Calculations on an unsupported (110) slab of rutile TiO$_{2}$ (space group P42/mnm) containing 6 cation layers (2×1 cell, bare, doped with 1 Hf for Ti per 38 Å² cell, dopants in the second cation layer) with one-shot HSE06 on r2SCAN+rVV10 orbitals and geometries (remark: the same calculation in r2SCAN+rVV10 missed its lab check) yield a segregation energy from the film's middle (negative if favorable) of -0.042 eV per Hf.